Calculated properties

Mo3N4S7Cl4 (space group P1) | r2SCAN+rVV10 | net spin moment 0.00 Bohr magnetons per atom
MgMn2F6 (space group C2/m) | r²SCAN | net spin moment 0.56 Bohr magnetons per atom
CrMn3P4 (space group Pm) | r²SCAN | net spin moment 0.03 Bohr magnetons per atom
KBaBr3 (space group R-3) | r2SCAN+rVV10 | net spin moment 0.00 Bohr magnetons per atom